Calculated properties

Ga$_{2}$Hf (space group Cmcm) was studied in r²SCAN, where its energy of formation equals -0.41 eV per atom.
Bi$_{2}$Mg$_{4}$O (space group I4/mmm) was studied in HSE, where its calculated band gap equals 0.27 eV.
Within rMS-RPBEl, CsInSe (space group C2/m) is found to have a calculated smallest direct gap of 1.489 eV.
Within HSEsol, RhIrLa (space group Imma) is found to have a volume of 18.1 Å³ per atom.
AlCuCl$_{4}$ (space group I$\bar{4}$) was studied in HSE, where its energy of formation equals -1.34 eV per atom.
Within GGA-PBEsol, BiScBa$_{2}$O$_{6}$ (space group R$\bar{3}$) is found to have a lowest optical phonon at the zone centre (negative if imaginary) of 15.41 cm⁻¹, a mean electronic relative permittivity of 5.181 and a long-wavelength refractive index (mean over directions) of 2.276.
Within r²SCAN, Y$_{2}$C electride ((0001) in-plane biaxial strain of +1.6%) is found to have a strain normal to the (0001) plane of -0.618 %.
BiZn$_{3}$Ca$_{3}$Sb$_{2}$H$_{3}$ (space group R3) was studied in GGA-PBEsol, where its bulk modulus equals 49 GPa.